Calculated properties

Within DFT (PBEsol), Ru at the Σ13 (510)[001] symmetric tilt grain boundary in fcc Cu (one solute atom per 0.98 nm²) (remark: the same calculation in r2SCAN missed its lab check) is found to have a solute segregation energy to the lowest-energy site from a substitutional site in bulk Cu (negative if bound) of -0.18 eV. Pd at the coincidence interface of Cu(111) with N-terminated WC-type TaN(0001) (one solute atom per 0.66 nm², matched at 4:3 surface cells, rotated by 30°, TaN strained by -0.6% and -0.6%) was studied in DFT (PBEsol) (remark: not checked against measurements; an idealized interface, with no sites tried inside the TaN), where its solute segregation energy to the lowest-energy site from a substitutional site in bulk Cu (negative if bound) equals -0.03 eV.